Q: What does DFT-PBEsol give for Ni2MoWGe4Si4 [C222] (on the lattice of Ti2MoWGe4Si4) (remark: doubtful: the cells may differ in a second way, such as a distortion that only some of them made, so their differences needn't come from the stated change)?
A: The lowest optical phonon at the zone centre (negative if imaginary) is -99.95 cm⁻¹.

Task: estimate the DFT-HSE06 result for Li4PbSb2 [#166].
Answer: mean electron mass 0.20 electron masses